{"formula": "AgBiTa2O7", "sg": "P4/mmm", "xc": "PBEsol", "ΔHf [eV/atom]": -1.97}
{"formula": "Ti2MnCN2", "sg": "P3m1", "xc": "MACE-MPA-0 (machine-learned potential)", "remark": "without LO-TO splitting", "highest phonon wavenumber at q = 0 (without LO–TO splitting) [cm-1]": 570}